Simulation summary

compound  space group  system  functional  remark  result
monoclinic HfO2  -  hydrogen-tungsten pair (H_i–W_Hf), total spin moment of 2 μB in the -1 charge state and 1 μB in the -2 charge state, with a metastable structure in the -2 charge state  HISS  the host also self-traps holes; such values missed their lab check  Eem for hole capture at q = -2 (vertical, if radiative) 5.08 eV
Si  -  oxygen-gold pair (O_i–Au_Si), M_tot = 0 μ_B at q = +1, M_tot = 1 μ_B at q = 0  DFT (r2SCAN)  such energies were too low in their lab check  Eem for electron capture at q = +1 (vertical, if radiative) 0.57 eV; Franck-Condon photoionization energy for electron release from charge 0 0.70 eV; Eem for hole capture at q = 0 (vertical, if radiative) 0.07 eV; vertical absorption energy for exciting a valence band electron to the defect at charge +1 0.21 eV
β-Si3N4  -  phosphorus-phosphorus pair (P_Si–P_Si), total spin moment of 1 μB in the +1 charge state and 0 μB in the 0 charge state, with a metastable structure in the +1 charge state  HISS  it has rearranged away from the named sites; one charge is never the lowest (negative U); such values missed their lab check  Eem for electron capture at q = +1 (vertical, if radiative) 2.69 eV; Franck-Condon photoionization energy for electron release from charge 0 5.72 eV; Eem for hole capture at q = 0 (vertical, if radiative) 0.91 eV; vertical absorption energy for exciting a valence band electron to the defect at charge +1 3.93 eV
GaP  -  zirconium on the gallium site, M_tot = 0 μ_B at q = +1, M_tot = 1 μ_B at q = 0  hybrid DFT (HSE06)  such energies were too low in their lab check  Eem for electron capture at q = +1 (vertical, if radiative) 0.85 eV; Franck-Condon photoionization energy for electron release from charge 0 1.06 eV; Eem for hole capture at q = 0 (vertical, if radiative) 1.20 eV; vertical absorption energy for exciting a valence band electron to the defect at charge +1 1.41 eV
ordered Hf0.5Zr0.5O2  Pc  vacancy-vacancy pair (V_O–V_O), first O site with 2 Hf and 1 Zr neighbours (average 2.11 Å), second O site with 2 Hf and 2 Zr neighbours (average 2.19 Å), total moment 0 μB in the -2 charge state and 1 μB in the -3 state  DFT (r2SCAN)  one charge is never the lowest (negative U); one charge would lose its carrier to a band; the host also self-traps holes; such energies were too low in their lab check  Eem for hole capture at q = -3 (vertical, if radiative) 3.71 eV